DFT results

With r²SCAN+rVV10, we obtain for a film of PtGe(011) on Mo$_3$Ga(111) a W$_{sep}$ of 3.75 J m⁻², a shortest film–substrate distance of 2.49 Å and a junction contact potential of 0.83 eV.